Simulation summary

We ran r²SCAN on NNi<sub>2</sub>RhZn (P4/mmm, no. 123) and found that its worst-axis ρ<sub>0λ</sub> is 9.90 ×10⁻¹⁶ Ω m².

We ran r²SCAN on CoIn<sub>2</sub>Ni<sub>2</sub>Sc<sub>5</sub> (P4/mbm, no. 127) and found that its worst-axis ρ<sub>0λ</sub> is 26.2 ×10⁻¹⁶ Ω m².

We ran r²SCAN on Sr2InRuO6 (P21/c) and found that its maximum integrated spin magnetization within an atomic sphere is 1.59 μ_B and its energy by which the best altermagnetic configuration is favored over the best non-altermagnetic one is -1.8 meV per magnetic atom.

When C<sub>8</sub>H<sub>10</sub>O<sub>4</sub> (P-1, no. 2) is calculated with r²SCAN+rVV10, the distance to the convex hull is 245 meV per atom, the cohesive energy of the solid is 4.75 eV per atom and the crystal density is 1.46 g/cc.

We ran r²SCAN on CrMn2Ni9 (P4/mmm) and found that its reflectance at 450 nm is 61 %, its reflectance at 550 nm is 64 %, its reflectance at 633 nm is 56 % and its reflectance at 650 nm is 54 %.

We ran r²SCAN on HgO<sub>6</sub>Se<sub>2</sub>Tl<sub>2</sub> (R-3m, no. 166) and found that its formation energy per atom is -0.81 eV per atom.

We ran r²SCAN on CoPd (P4/mmm, no. 123) and found that its average interband ε₂ between 800 and 2500 nm is 36.

We ran r²SCAN on Rb2Zn3BeF12 (R-3m) and found that its formation energy per atom is -2.55 eV per atom.